Calculations on an oxygen vacancy next to calcium on the aluminum site in corundum (Al2O3) (charge 0, spin 1/2, about C1 symmetry, nucleus: Al with 5 O at 1.80 to 1.97 Å, 2.91 Å from the atom with the most spin) with DD-PBE0 on HSE06 geometries yield a quadrupole coupling eQVzz/h of ²⁷Al of 3.79 MHz and a net spin on the atom (in its Voronoi cell) of 0.161 electrons.
With r²SCAN on HSE06 geometries, we obtain for tungsten on the aluminum site in wurtzite AlN (P63mc, hexagonal) (charge 0, spin 3/2, about Cs symmetry, nucleus: Al with 4 N at 1.87 to 1.90 Å, 3.18 Å from the atom with the most spin, mean of 2 alike) (remark: the ground state is unsure) a quadrupole coupling eQVzz/h of ²⁷Al of -2.45 MHz and a net spin on the atom (in its Voronoi cell) of 0.015 electrons.